Simulation summary

r²SCAN gives VNiRhPt intermetallic [I-4m2, #119] a states at the Fermi level per eV per atom of its element (V 3d) of 0.64, a states at the Fermi level per eV per atom of its element (Ni 3d) of 1.30, a states at the Fermi level per eV per atom of its element (Rh 4d) of 0.61 and a states at the Fermi level per eV per atom of its element (Pt 5d) of 0.40.

r²SCAN gives scandium tungsten carbide (Sc2WC3) [Pbam, #55] a permittivity at 633 nm (ε1) of 1.9 and a permittivity at 633 nm (ε2) of 15.

r²SCAN+rVV10 gives Sn5PSe4 [I4/mmm] a nearest neighbours (Sn–P) of 2.75 Å and a nearest neighbours (Sn–Se) of 2.92 Å.

r²SCAN gives Ca3RhZn8 [R3m] an energy of formation of -0.26 eV/atom.

r²SCAN predicts that Nb2Pd2Pt intermetallic [Immm, #71] has an energy of formation of -0.52 eV/atom.

r²SCAN shifted to the HSE06 gap gives BaPr2MnS5 [I4/mcm] (remark: 4f levels left out) a calculated onset above band gap of 0.32 eV, an onset of direct absorption at 10 per μm of 3.20 eV, a direct absorption at 589 nm of 0.00 per μm and an efficiency of an ideal solar cell 0.5 μm thick by direct absorption of 14.0 %.

r²SCAN + SOC gives potassium lithium zirconium oxide (K2Li2ZrO4) [C2/m, #12] a r2SCAN gap with the coupling of 4.28 eV.

r²SCAN gives calcium gold tin germanide (Ca3Au7Sn2Ge2) [Imm2, #44] an energy of formation of -0.55 eV/atom.

r²SCAN+rVV10 predicts that C8H18N2NiS2 [Pc, #7] has an electrons per atom (filled shells, N 2p) of 3.2, a band centre from the valence band top (filled shells, N 2p) of -6.46 eV, an electrons per atom (filled shells, H 1s) of 0.7, a band centre from the valence band top (filled shells, H 1s) of -6.58 eV, an electrons per atom (filled shells, Ni 3d) of 8.7 and a band centre from the valence band top (filled shells, Ni 3d) of -1.17 eV.

r²SCAN+U gives cadmium neptunium molybdenum oxide (Cd2NpMoO8) [Cmmm, #65] a volume of 13.3 Å³/atom.

r²SCAN predicts that La3Ni7Zn2 intermetallic [R-3m, #166] has a states at the Fermi level of 0.58 per eV per atom.

r²SCAN+U gives double perovskite Sr2CuOsO6 a quadrupole coupling size (Cu) of 92.1 MHz and a highest NQR line (Cu) of 46.0 MHz.

r²SCAN gives Ba(O2)2 [P21/c] an electron density of states mass of 6.2 m_e, an effective density of conduction states at 300 K of 3.8e+20 per cm³, a distance to the next conduction band of its spin of 0.00 eV, a distance to the conduction bottom of the other spin of 3.93 eV, a hole mass of 7.0 m_e and a hole density of states mass of 5.6 m_e.

r²SCAN predicts that calcium platinum boride (Ca3Pt7B2) [R-3m, #166] has an elastic constant (C11) of 270 GPa, an elastic constant (C12) of 101 GPa, an elastic constant (C13) of 92.3 GPa, an elastic constant (C33) of 284 GPa, an elastic constant (C44) of 48.8 GPa and an elastic constant (C14) of 8.4 GPa.

r²SCAN predicts that Ca2YbSbO6 [Pc, #7] has a field gradient Vzz (Sb) of -3.24 ×10²¹ V/m², a field gradient's asymmetry (Sb) of 0.73, a quadrupole coupling size (Sb) of 42.6 MHz and a highest NQR line (Sb) of 11.8 MHz.

r²SCAN gives thallium samarium molybdenum oxide (TlSmMo2O8) [Pbcn, #60] a hole mass (along a) of 2.3 m_e and a hole mass (along c) of 3.8 m_e.

r²SCAN predicts that Ca2IrCuAl intermetallic [Imm2, #44] has a width of hyperbolic range of 0.00 eV and a mean interband ε2 from 800 to 2500 nm of 27.

r²SCAN predicts that strontium iron iridium arsenide (SrFeIrAs2) [I-4m2, #119] has a log moment slope with log volume of 0.50 and a hydrostatic bulk modulus of 78.5 GPa.

r²SCAN predicts that yttrium nickel aluminum silicide (Y3NiAl3Si2) [P-62m, #189] has an electrons per atom (filled shells, Y 4d) of 2.3, a band centre from the Fermi level (filled shells, Y 4d) of -2.64 eV, an electrons per atom (filled shells, Ni 3d) of 8.9, a band centre from the Fermi level (filled shells, Ni 3d) of -2.33 eV, an electrons per atom (filled shells, Al 3p) of 2.2 and a band centre from the Fermi level (filled shells, Al 3p) of -3.49 eV.

r²SCAN predicts that magnesium nickel palladium germanide (Mg2NiPdGe2) [Ibam, #72] has a permittivity at 633 nm (ε1) of -3.1 and a permittivity at 633 nm (ε2) of 11.

r²SCAN predicts that La2ScIn intermetallic [P4/mmm, #123] has an electrons per atom (filled shells, La 5d) of 2.5, a band centre from the Fermi level (filled shells, La 5d) of -1.18 eV, an electrons per atom (filled shells, La 4f) of 0.1, a band centre from the Fermi level (filled shells, La 4f) of -0.70 eV, an electrons per atom (filled shells, Sc 3d) of 1.6 and a band centre from the Fermi level (filled shells, Sc 3d) of -0.77 eV.

r²SCAN gives CaAu6Al4 [P-6m2] a plasma frequency of 5.53 eV, a rms Fermi velocity of 7.90 ×10⁵ m/s, a resistivity times mean free path of 14.2 ×10⁻¹⁶ Ω m², a lowest plasma frequency of 5.28 eV, a highest plasma frequency of 6.00 eV and a resistivity times mean free path along best axis of 12.6 ×10⁻¹⁶ Ω m².

r²SCAN+rVV10 gives CoRh2Te6 [C2/m] a bulk modulus of 56 GPa.

r²SCAN predicts that Ti5VAu2 intermetallic [P-4m2, #115] has a mean Bader charge (Ti) of 0.91 e, a mean Bader charge (V) of 0.26 e and a mean Bader charge (Au) of -2.42 e.

r²SCAN+U predicts that K2NiF4-type SrLaCoO4 [I4mm, #107] has a field gradient Vzz (Sr) of -2.16 ×10²¹ V/m², a field gradient's asymmetry (Sr) of 0.00, a quadrupole coupling size (Sr) of 15.9 MHz, a highest NQR line (Sr) of 2.65 MHz, a field gradient Vzz (La) of -8.43 ×10²¹ V/m² and a field gradient's asymmetry (La) of 0.00.

r²SCAN predicts that D019 MoCo3 has a quadrupole coupling size (Co) of 34.3 MHz and a highest NQR line (Co) of 7.13 MHz.

r²SCAN+rVV10 predicts that manganese tantalum selenide (MnTa2Se6) [C2/m, #12] has a net moment of 0.41 μB/atom.

r²SCAN+rVV10 predicts that C24H31KN4O16 [P-1] has a hole mass (at 21° from [110]) of 2.0 m_e, a hole mass (along [1−10]) of 4.5 m_e and a hole mass (at 2° from the normal to the ab plane) of 38 m_e.

r²SCAN+rVV10 predicts that KZnPS4 [P2_1/m, #11] has a hole mass (along b) of 0.68 m_e, a hole mass (at 12° from the normal to the bc plane) of 2.4 m_e and a hole mass (at 12° from c) of 7.5 m_e.

r²SCAN predicts that Mn4GeC2As [P-6m2] has a mean Bader charge (Mn) of 0.96 e, a mean Bader charge (Ge) of -0.44 e, a mean Bader charge (C) of -1.39 e and a mean Bader charge (As) of -0.62 e.

r²SCAN+rVV10 predicts that Fr2KSbBr6 [Fm-3m, #225] has an energy of formation of -1.49 eV/atom.

r²SCAN predicts that MoCr4Ru intermetallic [F-43m, #216] has an interband ε2 (0.5 eV) of 128, an interband ε2 (0.75 eV) of 77, an interband ε2 (1 eV) of 50, an interband ε2 (1.25 eV) of 52, an interband ε2 (1.5 eV) of 59 and an interband ε2 (2 eV) of 42.